DFT results

| Compound | Symmetry | System | Method | Calculated band gap E_g [eV] |
|---|---|---|---|---|
| Ca5Au2 | C2/c | -3.6% uniaxial strain along [010] | r²SCAN | 0.0 |